First-principles data

According to rev-vdW-DF2, the reaction NHN* → NH* + N* on Ru(0001) (remark: not checked against measurements) has a reaction energy (each species adsorbed separately) of -2.28 eV.